Calculated properties

rubidium niobate (space group R$\bar{3}$c, No. 167)
functional: r2SCAN
magnetization M: 0.00 μB per atom

Ni$_3$Co$_{23}$ (space group P$\bar{4}$3m, No. 215)
functional: r2SCAN
magnetization M: 1.73 μB per atom

CoKCsH$_3$ (space group Pnnm, No. 58)
functional: r2SCAN
remark: the magnetic order is undecided
magnetization M: 0.19 μB per atom

HfLaSbO$_5$ (space group P2/m, No. 10)
functional: r2SCAN+rVV10
magnetization M: 0.00 μB per atom